Compound & Symmetry & System & Theory & Remark & Result \\
\hline
Gd₅B₈Si₂ & P4/mbm, tetragonal & - & PBE+U & - & heat of formation -0.61 eV atom⁻¹ \\
lithium lanthanum tungstate (LiLaW₂O₈) & I4̄, tetragonal & biaxial ε∥ = -2%, (001) plane & DFT-PBEsol & - & out-of-plane strain ε⊥ for the (001) orientation 1.524 % \\
CdAu₄ & R3̄m, rhombohedral & - & PET-MAD-S 1.6 (machine-learned potential) & - & compression modulus 109 GPa \\
W₂Nb & I4/mmm, tetragonal & - & revTPSS & - & DOS within ~0.2 eV of EF 0.388 states/eV per atom; mean Fermi velocity ⟨vF⟩ 8.116 10⁵ m/s \\
ordered Sn₀.₇₅Si₀.₂₅O₂ & Cmmm, orthorhombic & - & LAK & doubtful: it includes the strain energy of another functional's geometry & heat of formation -2.12 eV atom⁻¹ \\
Cu₂Ni & Fm3̄m, cubic & - & DFT-PBEsol & - & cell volume per atom 13.2 Å3/atom \\
Co₂RbKO₃ & R3̄m, rhombohedral & - & vdW-DF-C09 & not the ground state & DOS within ~0.2 eV of EF 0.502 states/eV per atom; spin polarization around the Fermi energy -21.76 %; largest single-site spin moment (m_max) 1.050 Bohr magnetons \\
Nb4C3Ge & P63/mmc & - & DFT-PBEsol & - & heat of formation -0.66 eV atom⁻¹ \\
KRbSn2O3 & R-3m & - & MACE-MPA-0 (machine-learned potential) & - & cell volume per atom 24.5 Å3/atom \\
In₄TeSe₂S & - & free-standing 2D crystal & WC & doubtful & conduction band minimum below the vacuum level 4.35 eV \\
TiFeSbO₆ & P4₂nm, tetragonal & - & PBE+U & - & heat of formation -2.38 eV atom⁻¹ \\
2H-SiC & P63mc & +2% biaxial strain in the (0001) plane & EDIP (force field) & - & strain energy Es 12.81 meV per atom; mean biaxial stress (tension positive) 9.624 GPa \\